Within scalar-relativistic r2SCAN, a pair of neutral F and Co atoms in vacuum (lowest electronic state identified) is found to have an E(HOMO) at a distance of 0.9 Å of -4.59 eV, an E(HOMO) at a distance of 1 Å of -4.73 eV, an E(HOMO) at a distance of 1.1 Å of -4.88 eV, an E(HOMO) at a distance of 1.2 Å of -4.96 eV, an E(HOMO) at a distance of 1.3 Å of -4.58 eV and an E(HOMO) at a distance of 1.4 Å of -4.67 eV.
an isolated pair of neutral Mg and Cu atoms (lowest electronic state found) was studied in scalar-relativistic r2SCAN, where its E(HOMO) at a distance of 0.45 Å equals -3.72 eV, its E(HOMO) at a distance of 0.5 Å equals -4.38 eV, its E(HOMO) at a distance of 0.6 Å equals -5.02 eV, its E(HOMO) at a distance of 0.7 Å equals -4.59 eV, its E(HOMO) at a distance of 0.8 Å equals -4.52 eV and its E(HOMO) at a distance of 0.9 Å equals -4.13 eV.